When the aqueous cleavage of the Si-O bond of Si(OH)3-OB(OH)2 (a cluster model of borosilicate glass) by HF (3 further explicit waters, etchant at 1 mol/L, associative path) is calculated with DLPNO-CCSD(T)/CBS//B3LYP-D4 plus ωB97M-V/SMD solvation (remark: this method missed its lab check), the effective activation Gibbs energy at 25 °C (maximum rise above the lowest preceding minimum, reactants included) is 74.4 kJ/mol and the common logarithm of the transition-state theory (TST) rate per bond per second in 1 molar etchant at 25 °C is -0.2. We ran hybrid DFT (HSE06) on orthorhombic NiNbP₂ (Pnma) (r2SCAN structure, axes b < a < c) and found that its product of bulk resistivity and electron mean free path for current along a, with constant mean free path is 22.0 ×10⁻¹⁶ Ω m², its b-axis ρ₀λ figure of merit in the constant-mean-free-path approximation is 28.2 ×10⁻¹⁶ Ω m², its ρ₀λ product along c (constant mean free path approximation) is 31.2 ×10⁻¹⁶ Ω m² and its product of bulk resistivity and electron mean free path ρ0λ (constant λ, conductivity averaged over directions) is 26.5 ×10⁻¹⁶ Ω m². When an O atom (neighbours In at 2.02 Å (which has 6 O), In at 2.04 Å (5 O), In at 2.18 Å (6 O); 3.59 Å from the defect) at interstitial H (charge -1; as H on metal; nearest metals In at 1.8 Å, In at 2.2 Å, In at 2.8 Å, In at 3.4 Å and In at 3.5 Å) in amorphous In2O3 is calculated with HSE06 ΔSCF on r2SCAN geometries (remark: not checked against measurements; a learned potential made the glass; usually not the lowest form at this charge; without the cell's charged background, about 0.2 eV higher per unit of positive charge), the ΔEB(O 1s) with respect to the pristine-film O average is -0.34 eV. We ran scalar-relativistic r2SCAN on an isolated pair of neutral F and Hg atoms (lowest electronic state found) and found that its excitation energy from the lowest to the next electron configuration found at 0.25 Å is 0.22 eV, its excitation energy from the lowest to the next electron configuration found at 0.3 Å is 0.21 eV, its excitation energy from the lowest to the next electron configuration found at 0.35 Å is 0.29 eV, its excitation energy from the lowest to the next electron configuration found at 0.4 Å is 0.69 eV, its excitation energy from the lowest to the next electron configuration found at 0.6 Å is 0.30 eV and its excitation energy from the lowest to the next electron configuration found at 0.7 Å is 0.44 eV.